Computed values

Ni2YLaP2 in P-3m1 / r2SCAN / La-site Vzz -8.19 ×10²¹ V/m² / La-site field-gradient asymmetry parameter 0.00 / magnitude of e²qQ/h at the La site 40.8 MHz / highest La NQR frequency 8.74 MHz / Y-site Vzz -1.50 ×10²¹ V/m² / Y-site field-gradient asymmetry parameter 0.00
Bi2CuSr6 in P-62m / r²SCAN+rVV10 / Cu-site Vzz 4.00 ×10²¹ V/m² / Cu-site field-gradient asymmetry parameter 0.00 / magnitude of e²qQ/h at the Cu site 21.3 MHz / highest Cu NQR frequency 10.6 MHz / Bi-site Vzz -0.69 ×10²¹ V/m² / Bi-site field-gradient asymmetry parameter 0.00
Sn2KCs2Cl7 in I4/mmm / r²SCAN+rVV10 / Cs-site Vzz -3.81 ×10²¹ V/m² / Cs-site field-gradient asymmetry parameter 0.00 / magnitude of e²qQ/h at the Cs site 0.316 MHz / highest Cs NQR frequency 0.068 MHz / K-site Vzz 0.199 ×10²¹ V/m² / K-site field-gradient asymmetry parameter 0.00
SrMnTiP3O12 in Cc / r²SCAN+U / Sr-site Vzz -13.0 ×10²¹ V/m² / Sr-site field-gradient asymmetry parameter 0.08 / magnitude of e²qQ/h at the Sr site 96.1 MHz / highest Sr NQR frequency 16.0 MHz / Mn-site Vzz -5.56 ×10²¹ V/m² / Mn-site field-gradient asymmetry parameter 0.45
RbTlGa2Cl8 in R-3 / r²SCAN+rVV10 / Ga-site Vzz -0.89 ×10²¹ V/m² / Ga-site field-gradient asymmetry parameter 0.00 / magnitude of e²qQ/h at the Ga site 3.69 MHz / highest Ga NQR frequency 1.85 MHz
SnCrTl2F6 in Pmmn / r²SCAN+U / Tl-site Vzz -6.49 ×10²¹ V/m² / Tl-site field-gradient asymmetry parameter 0.25 / Cr-site Vzz -4.36 ×10²¹ V/m² / Cr-site field-gradient asymmetry parameter 0.40 / magnitude of e²qQ/h at the Cr site 15.8 MHz / highest Cr NQR frequency 8.11 MHz
Ga4V2Y in I4/mmm / r2SCAN / Y-site Vzz 6.20 ×10²¹ V/m² / Y-site field-gradient asymmetry parameter 0.00 / V-site Vzz -4.48 ×10²¹ V/m² / V-site field-gradient asymmetry parameter 0.00 / magnitude of e²qQ/h at the V site 5.64 MHz / highest V NQR frequency 1.21 MHz
AgZn2 in Cmcm / r2SCAN / Ag-site Vzz -2.15 ×10²¹ V/m² / Ag-site field-gradient asymmetry parameter 0.34 / Zn-site Vzz 1.17 ×10²¹ V/m² / Zn-site field-gradient asymmetry parameter 0.05 / magnitude of e²qQ/h at the Zn site 3.46 MHz / highest Zn NQR frequency 1.04 MHz
ReKOBr4 in C2/m / r²SCAN+rVV10 / K-site Vzz 0.84 ×10²¹ V/m² / K-site field-gradient asymmetry parameter 0.79 / magnitude of e²qQ/h at the K site 1.22 MHz / highest K NQR frequency 0.672 MHz / Re-site Vzz -37.2 ×10²¹ V/m² / Re-site field-gradient asymmetry parameter 0.10
Cu2Pd9Zr in P4/mmm / r2SCAN / Zr-site Vzz -1.31 ×10²¹ V/m² / Zr-site field-gradient asymmetry parameter 0.00 / magnitude of e²qQ/h at the Zr site 5.56 MHz / highest Zr NQR frequency 1.67 MHz / Cu-site Vzz 0.01 ×10²¹ V/m²
SnGaRh2Ba in I4mm / r2SCAN / Ga-site Vzz 6.88 ×10²¹ V/m² / Ga-site field-gradient asymmetry parameter 0.00 / magnitude of e²qQ/h at the Ga site 28.4 MHz / highest Ga NQR frequency 14.2 MHz / Sn-site Vzz 2.97 ×10²¹ V/m² / Sn-site field-gradient asymmetry parameter 0.00
RhPd2Te6 in C2/m / r²SCAN+rVV10 / Pd-site Vzz 2.51 ×10²¹ V/m² / Pd-site field-gradient asymmetry parameter 0.06 / magnitude of e²qQ/h at the Pd site 40.1 MHz / highest Pd NQR frequency 12.0 MHz / Rh-site Vzz 4.31 ×10²¹ V/m² / Rh-site field-gradient asymmetry parameter 0.53
Ta4Pd2N in Fd-3m / r2SCAN / N-site Vzz 0.62 ×10²¹ V/m² / N-site field-gradient asymmetry parameter 0.00 / magnitude of e²qQ/h at the N site 0.306 MHz / highest N NQR frequency 0.229 MHz
Tl2Rb3Br9 in P-3m1 / r²SCAN+rVV10 / Tl-site Vzz 12.6 ×10²¹ V/m² / Tl-site field-gradient asymmetry parameter 0.00
C14H14Cu2I2N4 in P-1 / r²SCAN+rVV10 / Cu-site Vzz -5.73 ×10²¹ V/m² / Cu-site field-gradient asymmetry parameter 0.22 / magnitude of e²qQ/h at the Cu site 30.5 MHz / highest Cu NQR frequency 15.4 MHz / I-site Vzz -15.9 ×10²¹ V/m² / I-site field-gradient asymmetry parameter 0.21
C13H10N4S in C2/c / r²SCAN+rVV10 / S-site Vzz 22.9 ×10²¹ V/m² / S-site field-gradient asymmetry parameter 0.39 / magnitude of e²qQ/h at the S site 38.4 MHz / highest S NQR frequency 19.7 MHz